Computed values

* adsorbate reaction H2* + Br* ⟶ HBr* + H* on the (110) surface of molybdenum: optB88-vdW//rev-vdW-DF2 (remark: not checked against measurements) energy change of the surface reaction, each species adsorbed on its own 1.57 eV
* isolated system of one neutral chlorine atom and one neutral tantalum atom, lowest-energy spin-unrestricted solution found: scalar-relativistic r2SCAN excess of α over β electrons at an interatomic distance of 0.3 Å 2, excess of α over β electrons at an interatomic distance of 0.35 Å 2, excess of α over β electrons at an interatomic distance of 0.4 Å 0.00, excess of α over β electrons at an interatomic distance of 0.45 Å 0.00, excess of α over β electrons at an interatomic distance of 0.5 Å 0.00, excess of α over β electrons at an interatomic distance of 0.6 Å 0.00
* InP (F-43m, No. 216), fully relaxed (110)[1-10] shear deformation: r2SCAN relative volume change at 21% shear strain -1.4 %, relative volume change at 24.5% shear strain -2.0 %, relative volume change at 28% shear strain -2.7 %, relative volume change at 31.5% shear strain -3.5 %, relative volume change at 35% shear strain -4.4 %, relative volume change at 38.5% shear strain -5.6 %
* W5Si3 (I4/mcm), off-center N on W's site, the 16k W site: LAK + defect scattering theory (remark: not checked against measurements; spin-orbit coupling would change it; another form has nearly the same energy) Tr(Δρ_0)/(3c) (c → 0) 52.3 μΩ cm per at.%
* H_i defect in amorphous In-Ga oxide, cation ratio In:Ga = 1:1, mean over 4 sites with 1 In around the site, Fermi level at the conduction band minimum, against ½H2: HSE06 (remark: a learned potential made the glass; not checked against measurements) defect formation energy for q = -1, with only the hydride counted at q = -1 1.20 eV
* a 3-atom In cluster on bare monoclinic HfO2(-111), lowest form found, unreacted with the surface: PBEsol (remark: the same calculation in r2SCAN+rVV10 missed its lab check) E_b/n relative to isolated adatoms (positive = attractive) 0.46 eV, detachment energy of one atom to an isolated adatom 0.74 eV, per-atom atomization energy of the supported cluster, to free atoms and the bare surface 1.87 eV
* Ir (Fm-3m, No. 225), Cu impurity: RPBE on r2SCAN geometries (remark: the same calculation in r2SCAN missed its lab check on differences between solutes) equilibrium vacancy-mechanism diffusion activation energy Q, measured from its lowest-energy site 3.70 eV
* Pd2Tl (Pnma), r2SCAN structure, axes b < a < c: r2SCAN with spin–orbit coupling Sharvin conductance per unit area through the (001) plane 0.587 ×10¹⁵ S/m², Sharvin conductance per unit area through the (100) plane 0.310 ×10¹⁵ S/m², Sharvin conductance per unit area through the (010) plane 0.509 ×10¹⁵ S/m², Sharvin conductance per unit area through the (110) plane 0.455 ×10¹⁵ S/m², Sharvin conductance per unit area through the (101) plane 0.423 ×10¹⁵ S/m², Sharvin conductance per unit area through the (011) plane 0.568 ×10¹⁵ S/m²
* wurtzite AlN with Zn on 16.7% of the cation sites and Hf on 16.7% of the cation sites, (0001) film at +1% biaxial strain, one quasi-random Al32Zn8Hf8N48 cell, single domain: r2SCAN+rVV10 (remark: not checked against measurements) elastic stiffness C11 310 GPa, elastic stiffness C12 135 GPa, elastic stiffness C13 122 GPa, elastic stiffness C33 242 GPa, elastic stiffness C44 100 GPa
* low-density amorphous structure of InGaZnO4 at 5.24 grams per cubic centimetre, O atom (bonded to 1 In and 2 Zn at 1.90 to 2.05 Å), pristine structure from quench run 2: HSE06 on r2SCAN geometries (remark: such values missed their lab check; a learned potential made the glass; the sign means little, as η is near 1) C_Q (e²qQ/h) of ¹⁷O -5.06 MHz
* monolayer 2H-MoSe2:V (free-standing), V on the Mo site with an adjacent vacancy of Se: r2SCAN+rVV10 (remark: not checked against measurements) formation energy when neutral (from bcc V, bcc Mo and solid Se) 2.79 eV
* bixbyite In2O3 (Ia-3), Ta on In's site, C2-symmetric In site, charge +2, no free-carrier scattering, 1e20 defects/cm³: HSE06 (partly with r2SCAN force constants) + T-matrix and Boltzmann transport (remark: the same calculation in r2SCAN missed its lab check on dopants that give free carriers; the defect's scattering is probably a little low) phononic thermal conductivity k_ph at 200 K 18.6 W m-1 K-1, phononic thermal conductivity k_ph at 400 K 8.58 W m-1 K-1, phononic thermal conductivity k_ph at 600 K 5.89 W m-1 K-1
* monoclinic ZrO2 (P21/c, No. 14), O_{i}-Ge_{Zr} pair, q = +2, 3-fold coordinated O site, host O–Zr bond lengths 2.05–2.16 Å: r2SCAN Zr Bader charge (one atom, 2.2 Å from the defect center) 2.68 e, O Bader charge (one atom, 2.8 Å from the defect center) -1.35 e, net Bader charge of one oxygen atom located 3.0 Å from the center of the defect, for the lower-valued of 2 kinds of site there -1.28 e, net Bader charge of one oxygen atom located 3.0 Å from the center of the defect, for the higher-valued of 2 kinds of site there -0.73 e, O Bader charge (one atom, 3.1 Å from the defect center) -1.28 e, O Bader charge (one atom, 3.2 Å from the defect center) -1.34 e
* surface reaction PH(ads) → H(ads) + P(ads) on Al-terminated θ-CuAl2(001): optB88-vdW//rev-vdW-DF2 (remark: the same calculation in rev-vdW-DF2 missed its lab check) intrinsic activation energy of the surface step, from the adsorbed reactant 0.33 eV
* an O vacancy with added 2 F near the interface of amorphous SiO2 on amorphous InGaZnO4, 2.2 Å into the amorphous InGaZnO4 from interface 2: HSE06 (remark: one site in one model; the defect moves or rebonds away from this site; an unsure charge correction; a lower structure may be missing; not checked against measurements) passivation reaction energy referenced to F2 molecules, with the Fermi level at mid-gap of amorphous InGaZnO4 (negative = exothermic) -4.54 eV, ΔE_rxn for passivation from 2 HF releasing H2 (exothermic negative), at mid-gap E_F of amorphous InGaZnO4 1.27 eV
* YCo2Si2 (I4/mmm), r2SCAN structure: r2SCAN + Boltzmann transport with a constant mean free path (remark: not checked against measurements) Δρ_⊥/ρ_0 (orbital, averaged over three axes, Bλ = 100 T·nm) 0.56 %, Δρ_⊥/ρ_0 (orbital, averaged over three axes, Bλ = 1000 T·nm) 18 %, longitudinal orbital magnetoresistance Δρ/ρ at Bℓ = 100 T nm, averaged over three axes 0.20 %, longitudinal orbital magnetoresistance Δρ/ρ at Bℓ = 1000 T nm, averaged over three axes 9.8 %
* low-cristobalite SiO2 (101) facet terminated by single silanols at 4.9/nm², Hf atom (in C10H12HfLaO3; bonded to 3 O, and to 2 O of the surface) of the adsorbed product of the step Hf-O-H* + LaCp3 → Hf-O-La(C5H5)2* + CpH (earlier: HfCl4 binds at O-H and loses Cl as HCl, then H2O replaces the grafted group's Cl with OH, releasing HCl (three times)), at a coverage of 0.61/nm²: HSE06 ΔSCF on r2SCAN+rVV10 geometries (remark: not checked against measurements; the product may have lower forms; less sure, as electrons probably drifted into a level that the hole pulls down; less sure for a transition metal in a compound) Hf 4f7/2 core-level shift with respect to Hf bound to 4 Cl atoms in gaseous HfCl4 -1.79 eV
* the gas-phase dissociative electron attachment e⁻ + Fe(O2CH)2 → Fe(O2CH) + O2CH⁻: r2SCAN-D4//ωB97X-D3(BJ) (remark: not checked against measurements; a ground state's spin is unsure) thermodynamic threshold energy at 0 K 1.41 eV
* α-Al2O3, point defect W_{i}, charge +1, spin 1/2, about Ci symmetry, nucleus: O with 4 Al at 1.87 to 2.20 Å and 1 W at 2.13 Å, 2.13 Å from the atom with the most spin, mean of 2 alike: PBEsol on HSE06 geometries ¹⁷O Fermi contact term 2.20 MHz, electron–nuclear dipolar coupling constant T for ¹⁷O (A∥ = A_iso + 2T) -4.35 MHz, oxygen-17 quadrupole coupling constant (QCC) 1.85 MHz, integrated spin magnetization in the atom's Voronoi volume 0.043 electrons
* the reaction cyclo[C(CO)CHCHCHCH]* → cyclo[C(C)CHCHCHCH]* + O* on Rh(211): harmonic transition-state theory on optB88-vdW//rev-vdW-DF2 (remark: the same calculation in rev-vdW-DF2 missed its lab check on barriers) log10(k_1/s⁻¹), forward step, T = 200 °C 3.2, log10(k_1/s⁻¹), forward step, T = 300 °C 4.8, log10(k_1/s⁻¹), forward step, T = 400 °C 6.0, 300 °C reverse rate constant per site at unit coverages, log10(k/s⁻¹) 3.1, log10 of the reactive sticking probability at 300 °C 0.0
* beta-Ga2O3, point defect Mn_{i}, Δμ_i = 0 for all elements, relative to the elemental phases: HSE06 (remark: a lower state may be missing; a hybrid suits this metal reservoir poorly; not checked against measurements) midgap formation energy -0.69 eV, most stable charge state with the Fermi level at midgap 2 e, formation energy E_f of the defect with charge +4 for a Fermi level at the top of the valence band -7.85 eV, formation energy E_f of the defect with charge +2 for a Fermi level at the top of the valence band -4.91 eV, formation energy E_f of the defect with charge +1 for a Fermi level at the top of the valence band -0.86 eV
* 6.25 cat.% La-doped monoclinic (P21/c) ZrO2 with charge-compensating vacancies on 1.56% of the oxygen sites and the dopants filling consecutive cation planes perpendicular to the c axis of the polar phase, unstrained Zr30La2O63 supercell: PBEsol average low-frequency dielectric constant at constant strain 21.2, minimum principal value of the static relative permittivity tensor at fixed strain 17.6, median principal value of the static relative permittivity tensor, constant strain 22.0, largest principal static ε_r at constant strain 23.9
* gaseous RhBr, name: rhodium monobromide: ωB97M-V//ωB97X-D3(BJ) spin degeneracy of the electronic ground state 3
* Ga-doped tetragonal (P42/nmc) Hf0.5Zr0.5O2 with Ga on 6.25% of cation sites and compensating vacancies on 1.56% of O sites, lattice-matched to the polar phase's (001) plane under -2% biaxial strain, own minimum-energy orientation, cation disorder from a single Hf15Zr15Ga2O63 SQS: LDA (remark: not checked against measurements; the tetragonal cell is distorted, and is tetragonal only on average) smallest of the three pseudocubic lattice parameters 4.886 Å, second-longest pseudocubic lattice parameter 5.082 Å, longest pseudocubic lattice constant 5.121 Å